First-principles data

Formula; Symmetry; System; Functional; Remark; q_Bader [e]; Minimum S-Hf distance [Å]
HfS2; P-3m1; (10-10) surface, 1T polytype, 15.7 Å slab, with a stepped cut in a cell of 3.63 × 11.75 Å, for the S atom 2.22 Å below the outermost atom; r2SCAN+rVV10; may depend on the slab's thickness; -1.08; 2.565